crystal & space group & theory & frequency of the lowest Γ-point optical mode (negative values denote imaginary frequencies) [cm^-1] \\
\hline
ScInO3 & R3c & SevenNet-l3i5 (machine-learned potential) & 134.0 \\